According to r2SCAN+rVV10, Ta(NMe2)5 adsorbed on bare θ-TaN(0001), ending in Ta (molecular adsorption, coverage 1.12 nm⁻²) (remark: the surface is metastable, as it has a lower form; at best metastable, as a reacted form is lower in r2SCAN+rVV10) has a distortion energy of the surface on adsorption of 0.37 eV, an adsorbate preparation energy of 3.95 eV, an E_int between the deformed adsorbate and surface of -6.67 eV and a nonlocal correlation contribution to the adsorption energy (dispersion) of -1.67 eV.
According to r2SCAN+rVV10, SiHMe3 adsorbed on bare β-Si3N4(0001) (molecular adsorption, coverage 0.67 nm⁻²) (remark: the surface is metastable, as it has a lower form; at best metastable, as a reacted form is lower in r2SCAN+rVV10) has a distortion energy of the surface on adsorption of 0.20 eV, an adsorbate preparation energy of 0.27 eV, an E_int between the deformed adsorbate and surface of -1.96 eV and a nonlocal correlation contribution to the adsorption energy (dispersion) of -0.34 eV.
At the r2SCAN+rVV10 level, Si2H6 adsorbed on bare bixbyite Y2O3(111) (coverage 0.52 per nm², intact) (remark: at best metastable, as a reacted form is lower in r2SCAN+rVV10) shows a distortion energy of the surface on adsorption of 0.73 eV, an adsorbate preparation energy of 2.38 eV, an E_int between the deformed adsorbate and surface of -4.54 eV and a nonlocal correlation contribution to the adsorption energy (dispersion) of -0.34 eV.
According to r2SCAN+rVV10, CO adsorbed on bare zinc-blende ZnS(110) (coverage 0.82 per nm², intact) has a distortion energy of the surface on adsorption of 0.13 eV, an adsorbate preparation energy of 0.00 eV, an E_int between the deformed adsorbate and surface of -0.63 eV, a nonlocal correlation contribution to the adsorption energy (dispersion) of -0.11 eV, a zero-point vibrational energy difference upon adsorption of 0.05 eV and a harmonic wavenumber of the highest-frequency adsorbate mode of 2221 cm⁻¹.
At the r2SCAN+rVV10 level, dicobalt hexacarbonyl tert-butylacetylene adsorbed on bare InP(110) (coverage 0.68 per nm², intact) shows a distortion energy of the surface on adsorption of 0.01 eV, an adsorbate preparation energy of 0.03 eV, an E_int between the deformed adsorbate and surface of -0.95 eV and a nonlocal correlation contribution to the adsorption energy (dispersion) of -0.55 eV.
At the r2SCAN+rVV10 level, pyridine adsorbed on fluorinated bixbyite In2O3(111), with 10.1 F per nm² (coverage 0.56 per nm², intact) (remark: one of several forms of this termination) shows a distortion energy of the surface on adsorption of 0.40 eV, an adsorbate preparation energy of 0.03 eV, an E_int between the deformed adsorbate and surface of -2.15 eV and a nonlocal correlation contribution to the adsorption energy (dispersion) of -0.34 eV.
At the r2SCAN+rVV10 level, Hf(MeCp)2Me(OMe) adsorbed on bare W(110) (molecular adsorption, coverage 0.67 nm⁻²) (remark: partly dissociated, with a bond stretched by over 18%) shows a distortion energy of the surface on adsorption of 0.42 eV, an adsorbate preparation energy of 5.09 eV and an E_int between the deformed adsorbate and surface of -9.44 eV.
According to r2SCAN+rVV10, WCl5 on the clean Ti-terminated TiN(111) surface (molecular adsorption, coverage 1.08 nm⁻²) (remark: the program warned about an electronic state; may include a change of the slab's magnetic state; the slab's magnetism is unchecked; the slab's magnetism is probably much exaggerated; at best metastable, as a reacted form is lower in r2SCAN+rVV10) has a distortion energy of the surface on adsorption of 0.29 eV, an adsorbate preparation energy of 2.32 eV, an E_int between the deformed adsorbate and surface of -10.68 eV, a nonlocal correlation contribution to the adsorption energy (dispersion) of -0.82 eV, a zero-point vibrational energy difference upon adsorption of 0.02 eV and a harmonic wavenumber of the highest-frequency adsorbate mode of 326 cm⁻¹.
According to r2SCAN+rVV10, dicobalt hexacarbonyl tert-butylacetylene adsorbed on amorphous Al2O3 with 7.2 F per nm² (coverage 0.45 per nm², intact) (remark: one small patch, and a learned potential made the glass; the surface is metastable, as it has a lower form) has a distortion energy of the surface on adsorption of 0.38 eV, an adsorbate preparation energy of 0.23 eV, an E_int between the deformed adsorbate and surface of -1.94 eV and a nonlocal correlation contribution to the adsorption energy (dispersion) of -0.66 eV.
At the r2SCAN+rVV10 level, SiMe3(NMe2) adsorbed on bare monoclinic ZrO2(001) (molecular adsorption, coverage 0.93 nm⁻²) (remark: the surface is metastable, as it has a lower form; a bond of the surface opens) shows a distortion energy of the surface on adsorption of 0.41 eV, an adsorbate preparation energy of 0.32 eV, an E_int between the deformed adsorbate and surface of -2.49 eV and a nonlocal correlation contribution to the adsorption energy (dispersion) of -0.55 eV.
According to r2SCAN+rVV10, AlEt3 adsorbed on hydroxylated β-Ga2O3(010), with 5.8 terminal OH and 5.8 bridging OH per nm² (molecular adsorption, coverage 0.73 nm⁻²) has a distortion energy of the surface on adsorption of 0.47 eV, an adsorbate preparation energy of 0.43 eV, an E_int between the deformed adsorbate and surface of -2.69 eV and a nonlocal correlation contribution to the adsorption energy (dispersion) of -0.55 eV.
At the r2SCAN+rVV10 level, Ta(NtBu)(NEt2)3 adsorbed on Si(100)-(2×1), with one NH2 and one H on each dimer, and every NH2 on the same side of the row (molecular adsorption, coverage 0.42 nm⁻²) shows a distortion energy of the surface on adsorption of 0.05 eV, an adsorbate preparation energy of 0.08 eV, an E_int between the deformed adsorbate and surface of -0.99 eV and a nonlocal correlation contribution to the adsorption energy (dispersion) of -0.69 eV.